{"compound": "B₅O₂₀Ta₃TiW", "space_group": "I4₁md, tetragonal", "method": "HSE", "volume [Å³ per atom]": 8.6}
{"compound": "CuO₂V", "space_group": "C2/m, monoclinic", "method": "r2SCAN+U", "volume [Å³ per atom]": 11.3}
{"compound": "La12Cu5Si3BSe12S16", "space_group": "P1", "method": "rev-vdW-DF2", "energy of formation [eV per atom]": -1.57}
{"compound": "Ni9Ge", "space_group": "R-3m", "method": "r²SCAN", "remark": "the magnetic order is undecided", "largest atomic moment [μB]": 0.84, "magnetisation [T]": 0.53, "size of the spin polarisation at Fermi level [%]": 67, "lead of parallel spins over the best other order [meV per magnetic atom]": 1}